Calculated properties

1. LiCaB9 [C2/m], (110) surface: r²SCAN specific surface energy 2.05 J m⁻²
2. Ge₂WO₆ [#65]: r2SCAN+rVV10 volumetric mass density 7.87 g/cm^3, cohesive energy 5.66 eV per atom
3. CsScO₂ [#129], (001) surface: r2SCAN+rVV10 specific surface energy 0.22 J m⁻²
4. rock-salt scandium arsenide, without spin polarization: r²SCAN formation energy per atom -1.59 eV per atom [experiment: ScAs (Fm-3m): formation enthalpy -268 kJ/mol, or -1.39 eV/atom (298 K)]
5. LaTi6N9 [P-31m], interstitial H: r²SCAN (remark: may include the filling of a band) binding energy of a single interstitial H atom 0.04 eV
6. YSc₂Si₂ [#139]: r²SCAN bulk elastic modulus 84 GPa
7. inverse spinel magnesium indium oxide [#74]: r²SCAN net magnetic moment μ 0.00 μB/atom
8. thallium metavanadate [#11]: r²SCAN net magnetic moment μ 0.00 μB/atom
9. Ca₄Pd₄GeSb [#12]: r²SCAN calculated energy gap 0.00 eV
10. In₂Te₂Se [#166]: r²SCAN volumetric mass density 6.13 g/cm^3, ΔE vs. competing phases 103 meV/atom, cohesive energy 2.80 eV per atom, DOS at E_F 0.17 per eV per atom
11. CaPbSn₂O₆ [#26]: HSE06 net magnetic moment μ 0.00 μB/atom
12. Zn3SnO2F6 [P2/m]: r²SCAN electronic contribution to the dielectric constant from r2SCAN 2.82
13. 2H-barium nickelate [#194]: r2SCAN+rVV10 shear modulus μ 33.3 GPa, tensile modulus 90.3 GPa
14. Tb₅Mg₂₄ [#217]: r²SCAN shear modulus μ 23 GPa, tensile modulus 58 GPa
15. GeSi₄As [#166]: r2SCAN+D4 bulk elastic modulus 51 GPa
16. Mn3Co2As5 [R-3m], (01-18) surface: r²SCAN specific surface energy 0.94 J m⁻²